{"formula": "GdAuIn", "sg": "P-62m", "case": "(10-10) surface plane, Gd-terminated, with Au beneath", "xc": "r²SCAN", "outer atoms move out from slab middle (Gd) [Å]": -0.18}
{"formula": "Nb5Cu4Si4", "sg": "I4/m", "case": "(100) surface plane, terminated by half a layer of Si, with Nb beneath", "xc": "r²SCAN", "outer atoms move out from slab middle (Si) [Å]": -0.02}
{"formula": "KSmF4", "sg": "Pnma", "case": "(101) surface plane, F-terminated, with half a layer of F, K, half a layer of F and Sm beneath", "xc": "r²SCAN", "outer atoms move out from slab middle (F) [Å]": -0.17}
{"formula": "TiCoSi", "sg": "Pnma", "case": "(101) surface, ending in Si over Ti", "xc": "r²SCAN", "outer atoms move out from slab middle (Si) [Å]": -0.02}
{"formula": "Ba3Te4O11", "sg": "P-1", "case": "(001) surface, ending in O (out of BaO3) over Te, BaO2 (out of BaO3) and O", "xc": "r²SCAN", "outer atoms move out from slab middle (O) [Å]": -1.41}
{"formula": "CrNb2Se4", "sg": "C2/m", "case": "(100) surface, ending in half a plane of Cr over Se", "xc": "r²SCAN", "outer atoms move out from slab middle (Cr) [Å]": -0.37}
{"formula": "Sr6Si2O", "sg": "P2_1/c", "case": "(001) surface plane, terminated by half a layer of O, with 2 Sr beneath", "xc": "r²SCAN", "outer atoms move out from slab middle (O) [Å]": -0.42}
{"formula": "NiPtSb4", "sg": "P2/m", "case": "(100) surface plane, terminated by half a layer of Ni, with Sb beneath", "xc": "r²SCAN", "outer atoms move out from slab middle (Ni) [Å]": -0.66}
{"formula": "Na2OsO4", "sg": "P-62m", "case": "(10-10) surface plane, O-terminated, with O and NaOs beneath", "xc": "r²SCAN", "outer atoms move out from slab middle (O) [Å]": -0.11}
{"formula": "tetragonal dimolybdenum boride", "case": "(001) surface plane, terminated by half a layer of B, with 2 Mo beneath", "xc": "r²SCAN", "outer atoms move out from slab middle (B) [Å]": -0.50}
{"formula": "Ba2La2NiTe2O12", "sg": "R-3", "case": "(01-12) surface plane, LaO-terminated, with O beneath", "xc": "r2SCAN+U", "outer atoms move out from slab middle (La) [Å]": -0.16, "outer atoms move out from slab middle (O) [Å]": -0.23}
{"formula": "lacunar spinel GaTa4Se8", "case": "(100) surface plane, terminated by 4 Se, with 2 Ta beneath", "xc": "r²SCAN", "outer atoms move out from slab middle (Se) [Å]": 0.06}
{"formula": "YAg2CuF8", "sg": "P-1", "case": "(001) surface plane, terminated by half a layer of Cu, with F beneath", "xc": "r²SCAN", "outer atoms move out from slab middle (Cu) [Å]": -0.31}
{"formula": "Gd2Cu2In", "sg": "P4/mbm", "case": "(100) surface, ending in Gd over Cu", "xc": "r²SCAN", "outer atoms move out from slab middle (Gd) [Å]": -0.12}
{"formula": "Na3Fe(CO3)(PO4)", "sg": "P21/m", "case": "(001) surface, ending in NaO over C and O", "xc": "r2SCAN+U", "outer atoms move out from slab middle (O) [Å]": 0.00, "outer atoms move out from slab middle (Na) [Å]": -0.14}
{"formula": "CaMg2Ga", "sg": "Cmcm", "case": "(010) surface plane, Ca-terminated, with 2 Mg beneath", "xc": "r²SCAN", "outer atoms move out from slab middle (Ca) [Å]": -0.16}
{"formula": "C6H8Cl2O4Pb2", "sg": "P2_1/c", "case": "(001) surface plane, terminated by Cl (out of HOCl), with PbH (out of PbHCO), half a layer of H, HCl (out of HOCl), O (out of HOCl), half a layer of H, CO (out of PbHCO), C, C, C, C, PbHCO, 2 H, HOCl, HO (out of HOCl) and 2 H beneath", "xc": "r2SCAN+rVV10", "outer atoms move out from slab middle (Cl) [Å]": -0.04}
{"formula": "CaZn2Si2", "sg": "I4/mmm", "case": "(001) surface plane, terminated by half a layer of Ca, with Si beneath", "xc": "r²SCAN", "outer atoms move out from slab middle (Ca) [Å]": -0.12}
{"formula": "Lu6FeSb2", "sg": "P-62m", "case": "(10-10) surface plane, Lu-terminated, with Sb beneath", "xc": "r²SCAN", "outer atoms move out from slab middle (Lu) [Å]": -0.20}
{"formula": "BiAuOTe", "sg": "P4/nmm", "case": "(001) surface plane, terminated by half a layer of Au, with Te beneath", "xc": "r²SCAN", "outer atoms move out from slab middle (Au) [Å]": -1.61}
{"formula": "Mn2CoAl2B2", "sg": "Cmmm", "case": "(001) surface, ending in half a plane of Mn2Co over Al2B2", "xc": "r²SCAN", "outer atoms move out from slab middle (Mn) [Å]": 0.07, "outer atoms move out from slab middle (Co) [Å]": -0.02}
{"formula": "Sc2Ni3Si", "sg": "P6_3/mmc", "case": "(10-10) surface plane, Sc2Ni-terminated, with 2 Ni beneath", "xc": "r²SCAN", "outer atoms move out from slab middle (Sc) [Å]": 0.06, "outer atoms move out from slab middle (Ni) [Å]": -0.05}
{"formula": "ordered CdTe0.25Se0.75", "sg": "R3m", "case": "(11-20) surface plane, Cd4TeSe3-terminated, with Cd4TeSe3 beneath", "xc": "r2SCAN+rVV10", "outer atoms move out from slab middle (Te) [Å]": 0.57, "outer atoms move out from slab middle (Se) [Å]": 0.07}
{"formula": "Zr3Cu", "sg": "P4/mmm", "case": "(110) surface plane, Zr3Cu-terminated, with Zr3Cu beneath", "xc": "r²SCAN", "outer atoms move out from slab middle (Cu) [Å]": -0.17}
{"formula": "C4H14CdCl4N2", "sg": "P2_1/c", "case": "(010) surface plane, Cl-terminated, with H beneath", "xc": "r2SCAN+rVV10", "outer atoms move out from slab middle (Cl) [Å]": -0.25}
{"formula": "V8GaC4", "sg": "C2/m", "case": "(001) surface plane, terminated by half a layer of Ga, with V beneath", "xc": "r²SCAN", "outer atoms move out from slab middle (Ga) [Å]": -0.30}
{"formula": "La6As3PS2", "sg": "C2/m", "case": "(11-2) surface, ending in La6As3PS2 over La6As3PS2", "xc": "r2SCAN+rVV10", "outer atoms move out from slab middle (La) [Å]": -0.11, "outer atoms move out from slab middle (As) [Å]": 0.05, "outer atoms move out from slab middle (S) [Å]": -0.02, "outer atoms move out from slab middle (P) [Å]": 0.00}
{"formula": "Mn2CoSn3", "sg": "Cmmm", "case": "(110) surface plane, terminated by half a layer of MnSn, with Sn beneath", "xc": "r²SCAN", "outer atoms move out from slab middle (Sn) [Å]": -0.04, "outer atoms move out from slab middle (Mn) [Å]": -0.11}
{"formula": "CaGa", "sg": "Cmcm", "case": "(010) surface, ending in Ca over Ga", "xc": "r²SCAN", "outer atoms move out from slab middle (Ca) [Å]": -0.04}
{"formula": "Gd2HfO5", "sg": "Cmcm", "case": "(001) surface plane, Gd-terminated, with O beneath", "xc": "r²SCAN", "outer atoms move out from slab middle (Gd) [Å]": -0.22}
{"formula": "BaPdWO6", "sg": "P312", "case": "(11-20) surface plane, O-terminated, with O beneath", "xc": "r²SCAN", "outer atoms move out from slab middle (O) [Å]": -0.29}
{"formula": "C4H3KN2O4", "sg": "C2/c", "case": "(010) surface, ending in O over H", "xc": "r2SCAN+rVV10", "outer atoms move out from slab middle (O) [Å]": 0.02}